First-principles data

1. NH3* decomposition to NH2* and H* on the (111) face of rhodium carrying 1.9 acetylacetonate groups per square nanometer, 1.57 nm² cell, acac: acetylacetonate: harmonic transition-state theory on RPBE//rev-vdW-DF2 log10 of the forward rate constant in s⁻¹ (200 °C) -1.0, log10 of the forward rate constant in s⁻¹ (300 °C) 1.6, log10 of the forward rate constant in s⁻¹ (400 °C) 3.3, log10 of the backward rate constant in s⁻¹ (300 °C, per site at unit coverages) 4.4